| Crystal | Space group | Case | expt. | Theory | Remark | Result |
|---|---|---|---|---|---|---|
| Fe2 Na1 O4 Tl1 | #5 | - | - | GGA-PBEsol | - | atomic volume 18 Å³/atom |
| Sc2 Se1 | #186 | on the lattice of Sc2S | - | HSE06 hybrid DFT | - | wavenumber of the lowest-lying optical phonon at the Brillouin zone centre (negative if imaginary) 66.07 1/cm |
| SiS2 (silicon disulfide) | #33 | - | - | GGA-PBEsol | - | wavenumber of the lowest-lying optical phonon at the Brillouin zone centre (negative if imaginary) 87.61 1/cm |
| Al2 Ca1 O6 Zr1 | #146 | - | - | GGA-PBEsol | - | bulk modulus B_0 166 GPa |
| Ir2 Si1 | #189 | - | - | GGA-PBEsol | - | atomic volume 14 Å³/atom |
| Al2 In3 P4 Sb1 | #160 | +4.5% biaxial strain in the (0001) plane | - | optB86b-vdW | - | density of states within about 0.2 eV of the Fermi energy 0.034 states/eV per atom |
| Ac2 H4 S2 Sr1 | #139 | - | - | HSE06 hybrid DFT | without LO-TO splitting | highest optical phonon frequency at Γ 1037 1/cm |
| marcasite-type ruthenium diarsenide | #58 | - | optical gap = 0.8 eV (300 K, direct, approximate) | HSE06 hybrid DFT | - | calculated band-gap energy 1.0 eV |
| Mg1 Na2 Sn1 Te4 | #10 | - | - | r2SCAN+SOC | - | density of states within about 0.2 eV of the Fermi energy 0.315 states/eV per atom |
| C1 Pb5 Si2 | #35 | - | - | MS-B86bl | - | density of states within about 0.2 eV of the Fermi energy 0.442 states/eV per atom |
| SnTe2 | Fdd2 | - | - | r2SCAN meta-GGA | - | calculated density 4.688 g cm⁻³; avg. NN distance r_NN 2.766 Å; cell length a 14.36 Å; b-axis lattice constant 27.18 Å; lattice constant c 8.142 Å; mean distance between the tin site and the 4 closest atoms 2.771 Å |
| H1 Se1 Te1 Y1 | #6 | - | - | rVV10 | - | hole effective mass (harmonic mean over directions) 0.366 m_e; G_H 13.24 GPa; Hill-averaged Young's modulus 33.66 GPa; highest zone-center phonon frequency of the computed cell 2239 1/cm; enthalpy of mixing ΔH_mix from the P21/m end members YHSe2 and YHTe2 22.74 meV/atom; Hill-averaged Poisson ratio 0.271 |